DFT results

A C atom (in a molecule with no bond to the surface; bonded to 3 H and C) of intact adsorbed EtOH on α-cristobalite SiO2(101) with 4.9 single silanols per nm² (coverage 0.61 per nm²) was studied in PBEsol ΔSCF on r²SCAN+rVV10 geometries (remark: not checked against measurements), where its core-level C 1s binding-energy shift (relative to C bonded to 3 H and C in gaseous EtOH) equals 0.14 eV. Within r²SCAN ΔSCF on r²SCAN+rVV10 geometries, a C atom (bonded to 2 H, C and Al, and to Hf of the surface) of intact adsorbed AlEt3 on pristine (-111) facet of m-HfO2 (coverage 0.76 per nm²) (remark: not checked against measurements) is found to have a C 1s binding energy shift relative to C bonded to 2 H, C and Al in gas-phase triethylaluminum of -0.61 eV, an initial-state part of the C 1s shift (relative to C bonded to 2 H, C and Al in gaseous AlEt3) of 0.73 eV and a final-state (screening) part of the C 1s shift (relative to C bonded to 2 H, C and Al in gaseous AlEt3) of -1.34 eV. Within RPBE ΔSCF on r²SCAN+rVV10 geometries, a C atom (bonded to 2 O and C) of intact adsorbed acetic acid on Ru(0001), with a quarter layer of O in hcp hollows (2×2) (coverage 0.99 per nm²) (remark: not checked against measurements) is found to have an EB(C 1s) + Φ(adsorbate-free surface) − EB(C 1s, C bonded to 2 O and C in AcOH gas) of -2.50 eV. A C atom (bonded to N and 3 C; C-N 1.46 Å, C-C 1.54 to 1.55 Å) of intact adsorbed W(NtBu)2(NMe2)2 on clean α-Al2O3(0001) slab (coverage 0.73 per nm²) was studied in r²SCAN ΔSCF on r²SCAN+rVV10 geometries (remark: not checked against measurements), where its core-level C 1s binding-energy shift (relative to C bonded to N and 3 C in gaseous W(NtBu)2(NMe2)2) equals 1.28 eV, its initial-state part of the C 1s shift (relative to C bonded to N and 3 C in gaseous W(NtBu)2(NMe2)2) equals 2.05 eV and its final-state (screening) part of the C 1s shift (relative to C bonded to N and 3 C in gaseous W(NtBu)2(NMe2)2) equals -0.77 eV.